Computed values

La$_{3}$PN$_{5}$ [I4/mcm, tetragonal] was studied in r²SCAN, where its average net Bader charge per La atom equals 1.94 e, its average net Bader charge per P atom equals 3.50 e and its average net Bader charge per N atom equals -1.86 e.
Within r²SCAN, Pd$_{5}$Zr$_{4}$Mg [P4/mmm, tetragonal] is found to have an average net Bader charge per Mg atom of 1.57 e, an average net Bader charge per Zr atom of 1.54 e and an average net Bader charge per Pd atom of -1.54 e.
Within r²SCAN, ZnSrBaF$_{6}$ [P$\bar{3}$1c, trigonal] is found to have an average net Bader charge per Ba atom of 1.75 e, an average net Bader charge per Sr atom of 1.71 e, an average net Bader charge per Zn atom of 1.51 e and an average net Bader charge per F atom of -0.83 e.
Within r²SCAN, OsSr$_{3}$O$_{6}$ [P$\bar{1}$, triclinic] is found to have an average net Bader charge per Sr atom of 1.61 e, an average net Bader charge per Os atom of 2.57 e and an average net Bader charge per O atom of -1.23 e.
K2PtTe2 [Immm] was studied in r2SCAN+rVV10, where its average net Bader charge per K atom equals 0.79 e, its average net Bader charge per Pt atom equals -0.54 e and its average net Bader charge per Te atom equals -0.52 e.
Within r²SCAN, NiMgLaSi$_{2}$ [I$\bar{4}$m2, tetragonal] is found to have an average net Bader charge per La atom of 1.44 e, an average net Bader charge per Mg atom of 1.56 e, an average net Bader charge per Ni atom of -0.55 e and an average net Bader charge per Si atom of -1.23 e.
Ba3LaScS6 [R-3c] was studied in r2SCAN+rVV10, where its average net Bader charge per Ba atom equals 1.49 e, its average net Bader charge per La atom equals 1.86 e, its average net Bader charge per Sc atom equals 1.86 e and its average net Bader charge per S atom equals -1.36 e.
K$_{3}$SbS$_{4}$ [I$\bar{4}$3m, cubic] was studied in r2SCAN+rVV10, where its average net Bader charge per K atom equals 0.82 e, its average net Bader charge per Sb atom equals 1.61 e and its average net Bader charge per S atom equals -1.02 e.